{"compound": "Ru3Pt5 (110)", "space_group": "P4/mmm", "system": "9.6 Å slab", "method": "HSE06", "work function [eV]": 5.45}
{"compound": "SrYAu2Zn2 (11-20)", "space_group": "P-3m1", "system": "6.8 Å slab", "method": "PBEsol", "work function [eV]": 3.38}
{"compound": "Nb2Rh (101)", "space_group": "I4/mcm", "system": "4.0 Å slab", "method": "PBEsol", "work function [eV]": 4.23}
{"compound": "NbMo2Se4Te2", "system": "neutral Mo vacancy (next to 6 Se) in a sheet, 27-atom cell", "method": "r2SCAN", "work function [eV]": 5.13}
{"compound": "MnCoGa (100)", "space_group": "I4mm", "system": "4.4 Å slab", "method": "HSE12", "remark": "doubtful", "work function [eV]": 3.72}
{"compound": "TiCoGe (10-10)", "space_group": "P63mc", "system": "10.3 Å slab", "method": "PBEsol", "work function [eV]": 4.80}
{"compound": "SnSe2", "system": "substitutional Bi impurity at the Se site (Bi_Se) in a sheet, substituted fraction x = 1/24", "method": "HSE06", "remark": "doubtful", "work function [eV]": 5.88}
{"compound": "YFe4Ge2 (100)", "space_group": "P42/mnm", "system": "10.7 Å slab", "method": "PBEsol", "work function [eV]": 4.55}
{"compound": "NbAs2 (100)", "space_group": "C2/m", "system": "8.1 Å slab", "method": "r2SCAN", "work function [eV]": 4.76}
{"compound": "Ir2Rh", "space_group": "P-3m1", "system": "(0001) surface, 19.8 Å film", "method": "LDA", "work function [eV]": 5.86}
{"compound": "LaAl2C2", "space_group": "P-3m1", "system": "(10-11) surface, 11.0 Å film", "method": "r2SCAN", "work function [eV]": 2.32}
{"compound": "Ru2CoAl3 (101)", "space_group": "P4/mmm", "system": "11.1 Å slab", "method": "PBEsol", "work function [eV]": 4.19}
{"compound": "Co3Cu (11-20)", "space_group": "R-3m", "system": "6.1 Å slab", "method": "HSE06", "remark": "doubtful: the cells may be in different spin or electronic states, so their differences needn't come from the stated change", "work function [eV]": 4.29}
{"compound": "YPt2Pd3 (0001)", "space_group": "R-3m", "system": "7.0 Å slab", "method": "r2SCAN", "work function [eV]": 4.21}
{"compound": "BaMgAu (101)", "space_group": "P4/nmm", "system": "11.9 Å slab", "method": "HSE06", "work function [eV]": 3.29}
{"compound": "Fe3Sn (111)", "space_group": "Pm-3m", "system": "4.3 Å slab", "method": "LDA", "work function [eV]": 4.63}
{"compound": "CoNiInSb (100)", "space_group": "P21", "system": "9.7 Å slab", "method": "WC", "work function [eV]": 4.29}
{"compound": "MgScS2 (11-20)", "space_group": "R-3m", "system": "7.2 Å slab", "method": "mBEEF", "work function [eV]": 3.05}
{"compound": "SrZn2Sn2 (100)", "space_group": "P21/m", "system": "18.7 Å slab", "method": "MS0", "work function [eV]": 3.59}
{"compound": "TiGa", "space_group": "I41/amd", "system": "(001) surface, 19.2 Å film", "method": "SCAN+rVV10", "work function [eV]": 3.79}
{"compound": "Zr2InAl (110)", "space_group": "P4/mmm", "system": "8.6 Å slab", "method": "PBEsol", "work function [eV]": 3.88}
{"compound": "Hf4ZrSTe9", "system": "neutral Hf monovacancy (V_Hf) (site 2 of 4) in a sheet, 30-atom simulation cell", "method": "PBEsol", "work function [eV]": 5.03}
{"compound": "L21 NdCu2In (110)", "system": "4.7 Å slab", "method": "r2SCAN", "work function [eV]": 2.62}
{"compound": "ScPdSi", "system": "(11-20) film, about 11 Å thick (on the ordered crystal's own axes)", "method": "HSE06", "work function [eV]": 4.19}